r2SCAN+rVV10 run on amorphous SiO2 with a surface OH density of 4.1 nm⁻², etch step (*O)SiF3 + H2S(g) → *OH + SiF3(SH)(g) (H2S breaking the last Si-O back bond; once the site has reacted with 2 HF), surface Si with pre-reaction bonds to F of 1.56, 1.57 and 1.57 Å and to O of 1.60 Å, of which the 1.60 Å one breaks, lateral cell area 1.45 nm² (remark: not checked against measurements; a better way to the gas may need less; one patch of a glass that a learned potential made; one site of one small amorphous model; the surface is metastable, as it has a lower form) finished: desorption energy of the gaseous product = 0.55 eV